Simulation summary

crystal	space group	case	theory	remark	γ_surf [J/m²]
Pt4Pd3(010) surface	Immm	film 5.9 angstroms in thickness	EAM (force field)	-	2.0
HfNb2MoC4	C2/m	(010) surface, 7.9 Å film	BEEF-vdW	doubtful: it includes the strain energy of another functional's geometry	3.0